A Zn atom (bonded to 4 O at 1.94 to 2.04 Å) in amorphous oxide with a metal composition of In:Ga:Zn = 2:1:3 (quenched structure 4, no defects) was studied in r2SCAN with semicore states (remark: such values missed their lab check; a learned potential made the glass), where its C_Q (e²qQ/h) of ⁶⁷Zn equals -21.4 MHz.
A Zn atom (bonded to 4 O; 3.90 Å from the defect) at an O vacancy holding one H (charge +1; as H on metal; the missing O was bonded to 4 Zn; nearest metals Zn at 1.9 Å, Zn at 2.0 Å, Zn at 2.1 Å, Zn at 2.1 Å and Zn at 3.5 Å) in a-In-Zn-O (cation ratio In:Zn = 1:5) was studied in r2SCAN (remark: such values missed their lab check; a learned potential made the glass), where its C_Q (e²qQ/h) of ⁶⁷Zn equals -23.6 MHz and its asymmetry parameter η of the electric field gradient tensor equals 0.12.
Within LAK on r2SCAN geometries, a Zn atom (bonded to 4 O; 3.97 Å from the defect) at an O vacancy (charge +2; the missing O was bonded to 4 Zn; nearest metals Zn at 1.9 Å, Zn at 2.0 Å, Zn at 2.2 Å, Zn at 2.5 Å and Zn at 3.4 Å) in amorphous In-Ga-Zn oxide (In:Ga:Zn = 1:1:4) (remark: such values missed their lab check; a learned potential made the glass; includes a lasting rearrangement of the glass) is found to have a C_Q (e²qQ/h) of ⁶⁷Zn of 29.6 MHz.
A Zn atom (bonded to 4 O; 3.84 Å from the defect) at an O vacancy holding two H (charge +2; as one H on metal and a hydroxyl; the missing O was bonded to 2 In, 1 Ga and 1 Zn; nearest metals In at 2.2 Å, Zn at 2.2 Å, In at 2.3 Å, Ga at 2.3 Å and In at 3.4 Å) in amorphous oxide with a metal composition of In:Ga:Zn = 5:1:3 was studied in HSE06 on r2SCAN geometries (remark: such values missed their lab check; a learned potential made the glass), where its C_Q (e²qQ/h) of ⁶⁷Zn equals -22.2 MHz.